With DFT (r2SCAN), we obtain for a Ge atom occupying a Si lattice site (6-fold site) in Ti₂MoC₂Si (P3m1, no. 156) (1 in 8) (remark: doubtful: the cells may differ in a second way, such as a distortion that only some of them made, so their differences needn't come from the stated change) a ⟨d_NN⟩ (dopant site, 6-fold coordination) of 2.677 Å.